Computed values

* V2TaTi2B6 (Cmmm): DFT-r2SCAN field gradient Vzz (Ti) 1.19 ×10²¹ V/m², field gradient's asymmetry (Ti) 0.20, quadrupole coupling size (Ti) 7.08 MHz, highest NQR line (Ti) 1.51 MHz, field gradient Vzz (Ta) 10.2 ×10²¹ V/m², field gradient's asymmetry (Ta) 0.01
* NbHfTe4 (P-3m1): DFT-HSE06 computed band gap 0.00 eV
* PuPb3Cs4Br12 (C2/m): r2SCAN+U mean Bader basin volume (Cs) 44.1 Å³, mean Bader basin volume (Pb) 25.1 Å³, mean Bader basin volume (Pu) 24.4 Å³, mean Bader basin volume (Br) 44.8 Å³
* ZrHfSi (Fmmm): DFT-r2SCAN bulk modulus 140 GPa
* CdRhPuO6 (P-31c): r2SCAN+U energy of formation -1.73 eV per atom
* Hf3Zr9O4 (R32): DFT-r2SCAN bulk modulus 145 GPa
* calcium pyroniobate (P-1): r2SCAN shifted to the HSE06 gap refractive index at 589 nm (at 16° from b) 1.89, refractive index at 589 nm (nearly perpendicular to the bc plane) 1.93, refractive index at 589 nm (at 9° from c) 1.96
* WTeCl9 (P-1): r2SCAN+U+rVV10 net moment 0.09 μB per atom